First-principles data

We ran r²SCAN+rVV10 on a single Au adatom at an A step (with a square microfacet) of Ti(0001) (remark: this method missed its lab check on metal adatoms) and found that its adsorption energy at the step's foot, from the free atom (negative if bound) is -5.138 eV.

When a single Zr adatom at an A step (with a square microfacet) of Hf(0001) is calculated with RPBE (remark: the same calculation in r2SCAN+rVV10 missed its lab check on metal adatoms; the slab's magnetism may be an artefact), the adsorption energy at the step's foot, from the free atom (negative if bound) is -5.392 eV.

When an isolated Mn atom adsorbed at the B-type ledge of Pd(111) (triangular microfacet geometry) is calculated with PBEsol (remark: the same calculation in r2SCAN+rVV10 missed its lab check on metal adatoms; the program warned about an electronic state), the adsorption energy at the step's foot, from the free atom (negative if bound) is -4.806 eV.

We ran PBEsol on an isolated Zn atom adsorbed at the B-type ledge of Al(111) (triangular microfacet geometry) (remark: the same calculation in r2SCAN+rVV10 missed its lab check on metal adatoms) and found that its adsorption energy at the step's foot, from the free atom (negative if bound) is -1.493 eV.

When a single Mg adatom at a B step (with a triangular microfacet) of Ru(0001) is calculated with RPBE (remark: the same calculation in r2SCAN+rVV10 missed its lab check on metal adatoms), the adsorption energy at the step's foot, from the free atom (negative if bound) is -2.334 eV.